Calculated properties

Compound & Symmetry & Functional & Result \\
\hline
CuMn₃Si₄ & R3 & r2SCAN & volumetric mass density 6.12 g/cm³; energy relative to competing phases 69 meV per atom; cohesive energy E_c 4.22 eV per atom; density of states at the Fermi energy 0.23 per eV per atom \\
TaIn₃S₄ & I4̄3m & r²SCAN+rVV10 & volumetric mass density 5.04 g/cm³; energy relative to competing phases 217 meV per atom; cohesive energy E_c 4.22 eV per atom \\
NiKTe₃ & P6₃/mmc & r²SCAN+rVV10 & volumetric mass density 5.28 g/cm³; energy relative to competing phases 160 meV per atom; cohesive energy E_c 3.06 eV per atom; density of states at the Fermi energy 0.20 per eV per atom \\
Ru₂RbO₅F & I4₁md & r2SCAN & volumetric mass density 4.89 g/cm³; energy relative to competing phases -10 meV per atom; cohesive energy E_c 4.62 eV per atom \\
Dy2NiO4 & Cmce & r²SCAN+U & volumetric mass density 8.81 g/cm³; energy relative to competing phases 127 meV per atom \\
Ti₂CF₂ MXene & - & r²SCAN+rVV10 & volumetric mass density 4.36 g/cm³; energy relative to competing phases -31 meV per atom; cohesive energy E_c 6.30 eV per atom; density of states at the Fermi energy 0.39 per eV per atom \\
rubidium lead trifluoride & Cmcm & r²SCAN+rVV10 & volumetric mass density 5.90 g/cm³; energy relative to competing phases 53 meV per atom; cohesive energy E_c 4.00 eV per atom \\
Ir₂V₁₁Si₃ & Pmm2 & r2SCAN & volumetric mass density 8.19 g/cm³; energy relative to competing phases 47 meV per atom; cohesive energy E_c 5.52 eV per atom; density of states at the Fermi energy 0.90 per eV per atom \\